| Compound | Symmetry | Method | Remark | ΔE$_{mix}$ vs. I41/amd NaBiS$_2$ and I41/amd NaBiO$_2$ [meV per atom] |
|---|---|---|---|---|
| NaBiSO | I41md | PBE | doubtful: the cell and its end members may not have kept one structure | 119.3 |